Simulation summary

Compound	Symmetry	Theory	Remark	Result
tetragonal Ag3Pd12Ge	#123	r²SCAN	-	ρλ along the worst axis 9.96 ×10⁻¹⁶ Ω m²; transport spin polarization 4 %
rhombohedral Sc2SeS	#160	r²SCAN	metallic, and in good metals electrons carry most of the heat	ratio of bulk to shear moduli (K/G) 1.57; speed of sound (longitudinal) 6.40 km s⁻¹; sound velocity vT (shear mode) 3.76 km s⁻¹; Debye velocity 4.16 km s⁻¹; θD 464 K; minimal lattice thermal conductivity (k_min) 1.1 W m-1 K-1
triclinic Np3GaTl2O12	#2	r2SCAN+U	-	Tl-site Vzz -7.04 ×10²¹ V/m²; electric field gradient asymmetry η at the thallium nucleus 0.64; Ga-site Vzz 4.11 ×10²¹ V/m²; electric field gradient asymmetry η at the gallium nucleus 0.62; magnitude of e²qQ/h at the Ga site 17.0 MHz; highest NQR transition frequency for Ga 9.02 MHz
tetragonal GaRh5Sc2B2	#127	r²SCAN	-	K0 212 GPa
tetragonal NiCo2Fe	#119	r2SCAN+SOC	-	magnetocrystalline anisotropy constant 0.64 MJ/m³; anisotropy energy E_ani 0.044 meV per magnetic atom; μ₀H_a 0.87 T; κ (magnetic hardness) 0.48; theoretical maximum energy product 683 kJ/m³; net spin magnetization 1.86 T
orthorhombic MnEuCsO3	#63	r2SCAN+U	-	formation energy per atom -2.31 eV per atom
RbNaPbO3	C2/c	r²SCAN	-	volume per atom 17.3 Å^3/atom
triclinic C24H40O2	#2	r2SCAN+rVV10	-	NN C–H separation 1.09 angstrom; nearest-neighbour spacing d(C–C) 1.35 angstrom; NN C–O separation 1.36 angstrom